Computed values

## ScTiRuCo (space group P4mm)
r²SCAN results
net magnetic moment: 0.09 μB per atom

## Mn4Fe2Pb3Ge3 (space group Pmmm), 1 + 1 superlattice
PBEsol results
volume: 16.7 Å³ per atom

## SnSiO4 (space group I-4m2)
rigid-ion Morse (force field) results
elastic constant C44: 10.36 GPa
highest zone-centre vibration of the computed cell: 874.0 cm⁻¹
Poisson's ratio (Hill average): 0.412
longitudinal speed of sound in a polycrystal: 7.000 km/s
transverse speed of sound in a polycrystal: 2.709 km/s
elastic Debye temperature: 410.1 K

## PdAu2Se (space group Cmcm)
PET-OMAD-S (machine-learned potential) results
bulk modulus: 86 GPa

## Zr2TaVN2 (space group P4mm)
PET-OMat-S (machine-learned potential) results
formation energy: -1.22 eV per atom

## Hf<sub>8</sub>VMo (space group No. 10), m/n superlattice, m = 1, n = 1
PBEsol+DMFT results
largest lasting moment of a d shell in the paramagnet: 1.876 μB
largest instantaneous moment of a d shell: 2.508 μB

## B<sub>4</sub>SbAsP<sub>2</sub> (space group No. 6), m/n superlattice, m = 2, n = 2
HSE06 results
calculated band gap: 0.94 eV

## BaCaMg<sub>4</sub>Sb<sub>4</sub> (space group No. 65), m/n superlattice, m = 1, n = 1
r2SCAN+D3(BJ) results
remark: doubtful
mean electron effective mass: 0.27 electron masses

## ScAgCuIn (space group No. 216)
r²SCAN results
density of states within about 0.4 eV of the Fermi level: 0.364 states/eV per atom

## Ca<sub>2</sub>In<sub>2</sub>S<sub>5</sub>, free-standing 2D crystal
GW (G₀W₀@r2SCAN) results
calculated band gap: 2.69 eV

## CV<sub>2</sub> (space group No. 164)
HSE06 results
remark: doubtful: it includes the strain energy of another functional's geometry
formation energy: -0.64 eV per atom
lab value: CV2 (phase not stated): formation enthalpy -35.4 kcal/mol (298 K)

## ordered Si<sub>0.5</sub>Ge<sub>0.5</sub>O<sub>2</sub> (space group No. 82), m/n superlattice, m = 1, n = 1
HSE06 results
density: 2.881 g/cm³
lattice constant a: 5.042 Å
lattice constant c: 7.471 Å
mean distance from Si to its 4 nearest neighbours: 1.618 Å

## AgGaSeS (space group No. 25), m/n superlattice, m = 3, n = 3
SevenNet-0+D3(BJ) (machine-learned potential) results
bulk modulus: 60 GPa

## rutile-type RuO<sub>2</sub>
LDA results
density of states within about 0.4 eV of the Fermi level: 0.718 states/eV per atom

## Ru<sub>2</sub>BiSb (space group No. 26), m/n superlattice, m = 1, n = 1
SevenNet-0 (machine-learned potential) results
elastic Debye temperature: 199.8 K

## ZrNiAuSi<sub>2</sub> (space group No. 119)
WC results
remark: doubtful: it includes the strain energy of another functional's geometry
formation energy: -0.58 eV per atom

## Ba2HFI2 (space group P21/m), 2 + 2 superlattice
WC results
remark: doubtful: it includes the strain energy of another functional's geometry
formation energy: -2.18 eV per atom

## CaPbCu<sub>4</sub>O<sub>6</sub> (space group No. 25), m/n superlattice, m = 1, n = 1
PBEsol results
volume: 13.0 Å³ per atom

## Co<sub>2</sub>Cu<sub>2</sub>NiAg (space group No. 38), m/n superlattice, m = 1, n = 1
vdW-DF-cx results
density of states within about 0.4 eV of the Fermi level: 1.152 states/eV per atom
spin polarisation near the Fermi level: -68.91 %
largest spin moment on one atom: 1.647 μB

## Mn<sub>2</sub>Ga<sub>2</sub>Se<sub>5</sub>, free-standing 2D crystal
HSE06 results
remark: not the ground state
largest spin moment on one atom: 4.595 μB

## CoSi (space group No. 62)
LDA results
density of states within about 0.4 eV of the Fermi level: 0.543 states/eV per atom

## SrCaAgMg (space group P-1), 2 + 2 superlattice
vdW-DF-cx results
density of states within about 0.4 eV of the Fermi level: 0.766 states/eV per atom

## HfTaMn2 (space group P4/mmm)
PBEsol results
reflectance at 589 nm: 59.64 %
refractive index at 193 nm: 1.371

## tetragonal BaTiO<sub>3</sub> (space group No. 99)
PBEsol results
remark: doubtful: two programs disagree under PBEsol
median energy of the optical transitions: 6.611 eV